{"compound": "SrPd3In2", "space_group": "P6/mmm, #191", "system": "(11-21) surface", "method": "r2SCAN", "work function [eV]": 4.04}
{"compound": "BaAl2Si2", "space_group": "I4/mmm, #139", "system": "(105) surface", "method": "r2SCAN", "work function [eV]": 3.31}
{"compound": "La2SnTe", "space_group": "I41/amd, #141", "system": "(100) surface", "method": "r2SCAN+rVV10", "work function [eV]": 3.58}
{"compound": "Sr8Pd23NbO32", "space_group": "Imm2, #44", "system": "(010) surface", "method": "r2SCAN", "work function [eV]": 3.44}
{"compound": "Zr2Al", "space_group": "I4/mcm", "system": "(321) surface", "method": "r2SCAN", "work function [eV]": 3.69}
{"compound": "LaGe", "space_group": "Pnma", "system": "(210) surface", "method": "r2SCAN", "work function [eV]": 3.18}
{"compound": "TiV4W", "space_group": "C2/m, #12", "system": "(110) surface", "method": "r2SCAN", "work function [eV]": 3.85}
{"compound": "PuPd8", "space_group": "I4/mmm", "system": "(110) surface", "method": "r2SCAN", "work function [eV]": 4.82}
{"compound": "YNi4Pt", "space_group": "Cmmm, #65", "system": "(130) surface", "method": "r2SCAN", "work function [eV]": 4.23}
{"compound": "NdVGe3", "space_group": "P63/mmc", "system": "(21-30) surface", "method": "PBEsol", "work function [eV]": 4.40}
{"compound": "Tb2Ir2Pb", "space_group": "C2/c", "system": "(11-3) surface", "method": "r2SCAN", "work function [eV]": 3.73}
{"compound": "Pt3Te8", "space_group": "R-3, #148", "system": "(10-11) surface", "method": "r2SCAN+rVV10", "work function [eV]": 4.71}
{"compound": "ZrVW", "space_group": "Imma, #74", "system": "(211) surface", "method": "r2SCAN", "work function [eV]": 3.79}
{"compound": "Hf2In", "space_group": "I4/mcm, #140", "system": "(201) surface", "method": "r2SCAN+rVV10", "work function [eV]": 4.10}
{"compound": "Ni3N", "space_group": "P6322", "system": "(11-22) surface, no spin", "method": "r2SCAN", "work function [eV]": 4.70}
{"compound": "Ta2TcOs", "space_group": "Fm-3m", "system": "(110) surface", "method": "r2SCAN", "work function [eV]": 4.72}
{"compound": "La2Pd4Zn5", "space_group": "Fmmm, #69", "system": "(131) surface", "method": "RPBE", "work function [eV]": 3.41}
{"compound": "Dy3Cu6Sn5", "space_group": "Immm", "system": "(031) surface", "method": "r2SCAN+rVV10", "work function [eV]": 3.81}
{"compound": "ScAg2Cd", "space_group": "Fm-3m, #225", "system": "(111) surface", "method": "r2SCAN", "work function [eV]": 4.24}
{"compound": "NaCaRh4Ge4", "space_group": "P4/mmm, #123", "system": "(001) surface", "method": "r2SCAN", "work function [eV]": 2.59}
{"compound": "Gd3GaO", "space_group": "Pm-3m, #221", "system": "(110) surface", "method": "r2SCAN+rVV10", "work function [eV]": 2.93}
{"compound": "Ba3MgIr2O9", "space_group": "P63/mmc, #194", "system": "(11-22) surface", "method": "r2SCAN", "work function [eV]": 4.46}
{"compound": "InSn4Bi", "space_group": "C2/m, #12", "system": "(112) surface", "method": "RPBE", "work function [eV]": 3.78}
{"compound": "MnCo5Ga6", "space_group": "Immm", "system": "(100) surface", "method": "r2SCAN", "work function [eV]": 4.71}